Calculated properties

formula	system	method	QTAIM charge of a single N atom 3.3 Å away from the defect centre [e]	average Bader charge of 2 Al atoms 3.4 Å from the defect center [e]	QTAIM charge of a single N atom 3.4 Å away from the defect centre [e]	QTAIM charge of a single Al atom 3.7 Å away from the defect centre [e]	QTAIM charge of a single Al atom 3.9 Å away from the defect centre [e]	average Bader charge of 2 N atoms 4.2 Å from the defect center [e]
wurtzite aluminium nitride	Zr-on-Al substitution neighboring a Ge-on-Al substitution (Zr_{Al}–Ge_{Al}), in the q = 0 charge state	r2SCAN	-2.42	2.41	-2.24	2.44	2.42	-2.40